Simulation summary

## SrZrN2 (R-3m)
DFT-r2SCAN results
conduction-band effective mass: 0.30 mₑ

## YHCl (P4/nmm, #129)
r2SCAN+rVV10 results
remark: the magnetic order is undecided
net magnetization: 0.00 μB/atom

## SrPtBi (Pnma)
r2SCAN+rVV10 results
mean atomic volume: 25.6 A^3/atom

## PtCdGe (F-43m)
a learned potential, on a structure that the potential relaxed and DFT didn't results
MLIP-relaxed volume (no DFT relaxation): 19.20 A^3/atom
MLIP formation energy (MLIP-relaxed structure, no DFT relaxation): -0.195 eV per atom
energy relative to competing phases from a machine-learning potential, on a geometry optimized with the potential but not with DFT: 143 meV/atom

## Bi$_2$SnSe$_4$ (C2/m, #12)
r2SCAN+rVV10 results
wavenumber of the softest optical phonon: 49 cm-1
highest zone-centre vibrational frequency including the LO shift: 168 cm-1

## PbGe$_2$ (I4$_1$/amd, #141)
DFT-r2SCAN results
enthalpy of formation: 0.21 eV per atom

## K$_3$Cd$_2$ZnSb$_3$ (P$\bar{6}$2m, #189)
r2SCAN+rVV10 results
enthalpy of formation: -0.48 eV per atom

## wurtzite-kesterite Cu$_2$ZnSiS$_4$
r2SCAN+rVV10 results
wavenumber of the lowest optical phonon at the Γ point: 69 cm-1
highest zone-centre vibrational frequency including the LO shift: 535 cm-1